Computed values

bare Ge(100) in the p(2×2) buckled-dimer reconstruction, surface Ge atom (bonded to 3 Ge, and to Al of the adsorbate; 0.2 Å below the adsorbate-free surface's top heavy atom) beside the adsorbed product of the step AlMe2(OiPr) → AlMe(OiPr)* + Me*, surface coverage 0.78 nm⁻²; PBEsol ΔSCF on r2SCAN+rVV10 geometries (remark: its lab check passed, but had no case like this; a 3p hole stands in for the 3d one; the product may have lower forms); EB(Ge 3d5/2) (adsorbate-free surface E_vac = 0, calibrated to one experimental line): 33.70 eV; XPS chemical shift of Ge 3d5/2 from the substrate component: -0.12 eV